With r²SCAN, we obtain for SrGeV2O8 (space group C2/m) an elastic constant (C44) of 49.0 GPa, an elastic constant (C55) of 33.9 GPa, an elastic constant (C66) of 41.2 GPa, an elastic constant (C15) of -24.0 GPa, an elastic constant (C25) of -11.8 GPa and an elastic constant (C35) of -7.2 GPa.
Calculations on C₁₅H₁₂BrN₃O (space group P2₁) with r²SCAN+rVV10 yield an elastic constant (C46) of 0.6 GPa.
Calculations on LaNiPdSnSb (space group P4/nmm) with r²SCAN yield an elastic constant (C11) of 164 GPa, an elastic constant (C12) of 56.8 GPa, an elastic constant (C13) of 86.2 GPa, an elastic constant (C33) of 148 GPa, an elastic constant (C44) of 43.4 GPa and an elastic constant (C66) of 40.1 GPa.
Calculations on MgAg₄Al₃ (space group C2/m) with r²SCAN yield an elastic constant (C46) of 10.1 GPa.
Calculations on MgVF₆ (space group P1̄) with r²SCAN+U yield an elastic constant (C45) of -1.1 GPa, an elastic constant (C46) of 2.7 GPa and an elastic constant (C56) of -22.2 GPa.
With r²SCAN, we obtain for Li2EuGeS4 (space group I-42m) an elastic constant (C11) of 91.4 GPa, an elastic constant (C12) of 26.9 GPa, an elastic constant (C13) of 30.4 GPa, an elastic constant (C33) of 57.8 GPa, an elastic constant (C44) of 27.8 GPa and an elastic constant (C66) of 29.4 GPa.
With r²SCAN, we obtain for YB12 (space group Fm-3m) an elastic constant (C11) of 443 GPa, an elastic constant (C12) of 114 GPa and an elastic constant (C44) of 250 GPa.
Calculations on Cr₂TiO₅ (space group Cmcm) with r²SCAN+U yield an elastic constant (C44) of 115 GPa, an elastic constant (C55) of 99.7 GPa and an elastic constant (C66) of 45.5 GPa.
Calculations on orthorhombic Fe₇C₃ (space group Pnma) with r²SCAN yield an elastic constant (C11) of 364 GPa, an elastic constant (C12) of 175 GPa, an elastic constant (C13) of 177 GPa, an elastic constant (C22) of 388 GPa, an elastic constant (C23) of 184 GPa and an elastic constant (C33) of 396 GPa.
With r²SCAN, we obtain for Au₂InSb (space group P6̄m2) an elastic constant (C11) of 113 GPa, an elastic constant (C12) of 83.9 GPa, an elastic constant (C13) of 63.8 GPa, an elastic constant (C33) of 165 GPa and an elastic constant (C44) of 27.5 GPa.
Calculations on manganese(II) metaphosphate (space group C2/c) with r²SCAN+U yield an elastic constant (C46) of -10.3 GPa.
Calculations on Pr₂BiO₂ (space group I4/mmm) with r²SCAN yield an elastic constant (C11) of 123 GPa, an elastic constant (C12) of 58.5 GPa, an elastic constant (C13) of 36.3 GPa, an elastic constant (C33) of 102 GPa, an elastic constant (C44) of 23.3 GPa and an elastic constant (C66) of 48.4 GPa.
With r²SCAN, we obtain for CaAl2Si3O10·2H2O (space group Cc) an elastic constant (C44) of 50.4 GPa, an elastic constant (C55) of 26.4 GPa, an elastic constant (C66) of 27.0 GPa, an elastic constant (C15) of 4.9 GPa, an elastic constant (C25) of 4.0 GPa and an elastic constant (C35) of 13.7 GPa.
Calculations on ZrTaPt₄ (space group C2/m) with r²SCAN yield an elastic constant (C46) of -16.4 GPa.
With r²SCAN, we obtain for La₈CuAl₂ (space group C2/m) an elastic constant (C44) of 24.6 GPa, an elastic constant (C55) of 9.5 GPa, an elastic constant (C66) of 20.3 GPa, an elastic constant (C15) of -3.3 GPa, an elastic constant (C25) of 2.3 GPa and an elastic constant (C35) of -6.6 GPa.
Calculations on Ca₂BiRhO₆ (space group P2₁/c) with r²SCAN yield an elastic constant (C11) of 216 GPa, an elastic constant (C12) of 130 GPa, an elastic constant (C13) of 87.4 GPa, an elastic constant (C22) of 261 GPa, an elastic constant (C23) of 91.9 GPa and an elastic constant (C33) of 246 GPa.